DFT results

With MACE-MPA-0 (machine-learned potential), we obtain for In4Bi (space group P-3m1) (remark: without LO-TO splitting) a highest Γ-point phonon frequency of 89 cm⁻¹.
With PET-MAD-S 1.6 (machine-learned potential), we obtain for trigonal Pb3Zn3S2Se4 (space group #156) (remark: without LO-TO splitting) a highest Γ-point phonon frequency of 297 cm⁻¹.